First-principles data

lone Ir adatom at a step of Ni(100) whose edge runs along a close-packed row by transition-state theory on RPBE (remark: the same calculation in r2SCAN+rVV10 missed its lab check on barriers; the adatom is metastable, as it's lower once it enters or rearranges the surface) -> per-path rate constant for hopping along the foot of the step at 25 °C 2300 s⁻¹, per-path rate constant for hopping along the foot of the step at 100 °C 160000 s⁻¹, per-path rate constant for hopping along the foot of the step at 250 °C 1.9e+07 s⁻¹, per-path rate constant for hopping along the foot of the step at 400 °C 2.7e+08 s⁻¹
a single Au adatom at a B step (with a triangular microfacet) of Zn(0001) by transition-state theory on RPBE with r2SCAN+rVV10's prefactor (remark: the same calculation in r2SCAN+rVV10 missed its lab check on barriers; the adatom is metastable, as it's lower once it enters or rearranges the surface) -> per-path rate constant for hopping along the foot of the step at 25 °C 2.5e+06 s⁻¹, per-path rate constant for hopping along the foot of the step at 100 °C 3.8e+07 s⁻¹, per-path rate constant for hopping along the foot of the step at 250 °C 8.3e+08 s⁻¹, per-path rate constant for hopping along the foot of the step at 400 °C 4.6e+09 s⁻¹
isolated Pt adatom at the B-type step (triangular microfacet) on Ag(111) by transition-state theory on r2SCAN+rVV10 (remark: this method missed its lab check on barriers; the adatom is metastable, as it's lower once it enters or rearranges the surface) -> per-path rate constant for hopping along the foot of the step at 25 °C 1200 s⁻¹, per-path rate constant for hopping along the foot of the step at 100 °C 84000 s⁻¹, per-path rate constant for hopping along the foot of the step at 250 °C 1e+07 s⁻¹, per-path rate constant for hopping along the foot of the step at 400 °C 1.5e+08 s⁻¹
single Ni adatom at an A step (with a square microfacet) of Pd(111) by transition-state theory on r2SCAN+rVV10 with PBEsol's prefactor (remark: this method missed its lab check on barriers; the slab's magnetism may be an artefact) -> per-path rate constant for hopping along the foot of the step at 25 °C 20000 s⁻¹, per-path rate constant for hopping along the foot of the step at 100 °C 1e+06 s⁻¹, per-path rate constant for hopping along the foot of the step at 250 °C 8.4e+07 s⁻¹, per-path rate constant for hopping along the foot of the step at 400 °C 9.8e+08 s⁻¹
lone Hf adatom at a step of W(110) whose edge runs along a close-packed row by transition-state theory on PBEsol with r2SCAN+rVV10's prefactor (remark: the same calculation in r2SCAN+rVV10 missed its lab check on barriers) -> per-path rate constant for hopping along the foot of the step at 25 °C 26 s⁻¹, per-path rate constant for hopping along the foot of the step at 100 °C 3900 s⁻¹, per-path rate constant for hopping along the foot of the step at 250 °C 1.2e+06 s⁻¹, per-path rate constant for hopping along the foot of the step at 400 °C 2.8e+07 s⁻¹
lone Ni adatom at a step of Pt(100) whose edge runs along a close-packed row by transition-state theory on r2SCAN+rVV10 (remark: this method missed its lab check on barriers) -> per-path rate constant for hopping along the foot of the step at 25 °C 42 s⁻¹, per-path rate constant for hopping along the foot of the step at 100 °C 7100 s⁻¹, per-path rate constant for hopping along the foot of the step at 250 °C 2.4e+06 s⁻¹, per-path rate constant for hopping along the foot of the step at 400 °C 6.2e+07 s⁻¹